compound, symmetry, case, theory, average volume per atom [Å³ per atom]
Ag2TaNbTe5, P1, -, r2SCAN+rVV10, 26.5
TiSn2SiS6, P1, nonmagnetic calculation, r2SCAN+rVV10, 23.1
CoNi6Pd, Fm-3m, -, DFT (r2SCAN), 11.2
HgBeSe2, P3_121, -, r2SCAN+rVV10, 21.5